compound	space group	system	method	remark	net spin moment of the cell [μB]	largest spin moment on one atom [μB]
spinel CdCr2Se4	Fd-3m	Ti substitutional on Cr, 12.5% Ti doping	DFT (PBEsol)	doubtful: the moment doesn't fit the electron count, so bands are partly filled on this k-mesh	21.89	3.005
2H-WSe2	P63/mmc	Ta substituting for W, under +0.8% of biaxial strain in the (0001) plane, 25% Ta	DFT (PBEsol)	doubtful	0.212	0.171
InAl2As2Sb	Imm2	Pb substitutional on Al (next to 4 As), sublattice concentration 1/10	DFT (PBEsol)	doubtful	0.179	0.015
In4Ga3AlN8	P3m1	neutral In-site vacancy (site 2 of 4), 48 atoms per supercell	DFT (PBEsol)	doubtful: the moment doesn't fit the electron count, so bands are partly filled on this k-mesh	2.573	0.529
ZrO2	C2/m	Y substitutional on Zr (site 2 of 2), 8.33% Y doping	DFT (PBE)	-	1.003	0.396
BaI2	P31m	neutral Ba-site vacancy (site 2 of 2), 27 atoms per supercell	DFT (PBE)	doubtful: the moment doesn't fit the electron count, so bands are partly filled on this k-mesh	0.997	0.064
RbLaS2	R-3m	P substitutional on S, sublattice concentration 1/14	vdW-DF-cx	-	1	0.598
Al7P2As5	R3m	S substitutional on As (site 4 of 5), sublattice concentration 1/15	r2SCAN meta-GGA	doubtful	0.107	0.008
ScAl5N6	R32	C substitutional on N (site 2 of 3), 8.33% C doping	mBJ	-	1	0.350
MgZrTiO5	Amm2	N substituting for O (next to 2 Mg and 2 Ti), 5% N	r2SCAN meta-GGA	-	0.999	0.542
SrPbTi2O6	P4mm	Bi substitutional on Ti (site 2 of 2), 25% Bi doping	PBE+U	doubtful: the moment doesn't fit the electron count, so bands are partly filled on this k-mesh	0.641	0.137
Na3SbO3	I-43m	neutral Na-site vacancy, 28 atoms per supercell	DFT (PBEsol)	-	0.992	0.072
ZnSiO3	R32	neutral Si-site vacancy, 40 atoms per supercell	DFT (PBEsol)	doubtful: the moment doesn't fit the electron count, so bands are partly filled on this k-mesh	1.848	0.218
In2GaAlAs4	R3m	neutral As-site vacancy (next to 1 Ga and 3 In), 32 atoms per supercell	DFT (PBEsol)	doubtful	0.327	0.030
NiSi3P4	Fmm2	neutral P-on-Ni antisite, under +0.75% of biaxial strain in the (110) plane, 32-atom cell	DFT (PBE)	doubtful	0.241	0.075
Bi2O2S	I4/mmm	neutral Bi vacancy, 25-atom cell	r2SCAN meta-GGA	-	2.999	0.319
Ga2AlN3	Cm	neutral Ga-site vacancy (site 1 of 4), 24 atoms per supercell	DFT (PBE)	-	3	0.258
SnSi5	P31m	neutral Si vacancy (site 5 of 5), 36-atom cell	DFT (PBE)	doubtful	0.249	0.036
Mg2C2O3Se3	C2	F substitutional on O (3-fold site), sublattice concentration 1/9	DFT (PBE)	-	1	0.400
Li2VAlO4	Pmmn	neutral vanadium-on-Li antisite, 32 atoms per supercell	DFT (PBE)	-	10	2.475
ordered K0.25Na0.75I	Pm-3m	S substitutional on I (next to 6 Na), sublattice concentration 1/16	r2SCAN meta-GGA	-	0.997	0.439
Ga2TeSe	P63mc	Zn substituting for Ga (next to 1 Ga and 3 Te), 1 in 16	PBE+D3(BJ)	doubtful: the moment doesn't fit the electron count, so bands are partly filled on this k-mesh	0.748	0.044
InSb	-	neutral Sb-site vacancy, 32 atoms per supercell	DFT (PBE)	doubtful	0.222	0.018
HfTiO4	P21	neutral Hf vacancy, 24-atom cell	DFT (PBE)	-	4.001	0.685